DFT results

crystal  space group  system  theory  mean lattice thermal conductivity at 300 K by the Boltzmann equation in a learned potential [W/(m K)]  lattice thermal conductivity in its best direction at 300 K by the Boltzmann equation in a learned potential [W/(m K)]  lattice thermal conductivity in its worst direction at 300 K by the Boltzmann equation in a learned potential [W/(m K)]  ratio of the best direction's lattice thermal conductivity to the worst's at 300 K by the Boltzmann equation in a learned potential  mean lattice thermal conductivity with one isotope of each element at 300 K by the Boltzmann equation in a learned potential [W/(m K)]  mean width of the phonons, as a share of their frequency, at 300 K by the Boltzmann equation in a learned potential [%]
Cu$_{2}$MgSnTe$_{4}$  No. 121  temperature: 300  Boltzmann equation in PET-MAD, on a structure that the potential relaxed and DFT didn't  7.04  7.46  6.20  1.20  7.19  1.26